Computed values

DFT (r2SCAN) predicts that HgLu2S4 (space group Fd-3m) has a volume of 24 Å³ per atom.

hybrid DFT (HSE06) gives C11H14O3S2 (space group P21) a calculated band gap of 4.2 eV.

r2SCAN+rVV10 gives RhCs3O3 (space group Cmcm) an energy above hull of 16 meV/atom, a cohesive energy of 3.66 eV/atom and a density of 5.27 g/cm³.

DFT (r2SCAN) gives half-Heusler AgMgAs a bulk over shear modulus of 2.50, a longitudinal sound speed of 4.31 km/s, a transverse sound speed of 2.20 km/s, a mean sound speed of 2.47 km/s, a Debye temperature of 267 K and a minimum lattice thermal conductivity of 0.64 W/(m K).

r2SCAN shifted to the HSE06 gap gives OsMgSrO6 (space group P312) a refractive index at long wavelengths of 2.35, an electronic permittivity of 5.50, a refractive index at 589 nm of 2.62, a birefringence at long wavelengths of 0.018, a birefringence at 589 nm of 0.013 and an onset of direct absorption at 1 per μm of 2.67 eV.

DFT (r2SCAN) gives ScZr5 (space group Cm) a nearest neighbours (Zr–Zr) of 3.15 Å and a nearest neighbours (Sc–Zr) of 3.16 Å.

DFT (r2SCAN) predicts that Al4Ga (space group R-3m) has a field gradient Vzz (Ga) of -3.12 ×10²¹ V/m², a field gradient's asymmetry (Ga) of 0.00, a quadrupole coupling size (Ga) of 12.9 MHz and a highest NQR line (Ga) of 6.45 MHz.

DFT (r2SCAN) gives GaIrCoMg (space group F-43m) a largest spin moment within a sphere of 1.36 μB.

DFT (r2SCAN) gives Ag2Mg9Y3 (space group Immm) a nearest neighbours (Mg–Ag) of 2.85 Å, a nearest neighbours (Mg–Mg) of 2.92 Å, a nearest neighbours (Y–Ag) of 3.10 Å and a nearest neighbours (Y–Mg) of 3.30 Å.

DFT (r2SCAN) predicts that IrRhSrGe2 (space group P4/nmm) has a states at the Fermi level of 0.46 per eV per atom.

r2SCAN+SOC gives BiAgBr4 (space group P2/m) a valence spin splitting of 0.00 meV, a valence spin splitting coefficient α of 0.00 eV Å, a conduction spin splitting of 0.00 meV and a conduction spin splitting coefficient α of 0.00 eV Å.

DFT (r2SCAN) gives AgRh5Mg2B2 (space group P4/mbm) a states at the Fermi level of 0.38 per eV per atom.